Calculated properties

At the HSE06 level, Ag_Si in beta-Si3N4 (charge -2, spin 1/2, about Cs symmetry, nucleus: Ag with 4 N at 2.04 to 2.09 Å, part of the defect and with the most spin) shows a local spin population from Voronoi analysis of 0.422 electrons, a PAW-sphere s spin population of the atom of -0.003 electrons, a p-projected spin magnetization within the atom's PAW sphere of 0.012 electrons, a d contribution to the site's PAW-sphere spin magnetisation of 0.379 electrons and a Nf↑ − Nf↓ in the atom's PAW sphere of 0.001 electrons.

At the r²SCAN on PBEsol geometries level, substitutional Ga (Ag site) at the 1/2⟨110⟩ dislocation of edge character in Ag [Fm-3m, No. 225] (Burgers vector 1/2⟨110⟩, line along ⟨112⟩, glide plane (111), one defect per 9.9 Å of line) (remark: this method missed its lab check) shows a segregation energy to the dislocation, sign chosen so that positive means attraction of 0.15 eV.

According to r²SCAN, an O atom (neighbours Ga at 1.84 Å (which has 3 O), Ga at 1.88 Å (4 O), Ga at 1.93 Å (5 O); 2.86 Å from the defect) at an O vacancy holding one H (charge 0; as H on metal; the missing O was bonded to 2 Ga and 1 Zn; nearest metals Ga at 1.8 Å, Zn at 2.0 Å, Ga at 2.4 Å, Ga at 2.6 Å and Zn at 3.2 Å) in amorphous Ga-Zn oxide (Ga:Zn = 2:1) (remark: a learned potential made the glass; it may ionize in a larger cell; this form is never the stable one in HSE06) has an integrated s spin density within the atom's PAW sphere of 0.005 electrons and a p-projected spin density integrated over the atomic PAW sphere of 0.044 electrons.

According to HISS, a Mg_Hf-V_O pair in ordered Hf0.5Zr0.5O2 [Pc, No. 7] (on the O site with 2 Hf + 1 Zr neighbours at a mean 2.11 Å, net spin 0 μB at charge 0 and 1 μB at charge -1) (remark: from an extrapolated curve; such barriers missed their lab check, and real ones can be far lower) has a classical electron-capture energy barrier from the crossing of the configuration-coordinate curves, initial charge 0 of 0.01 eV.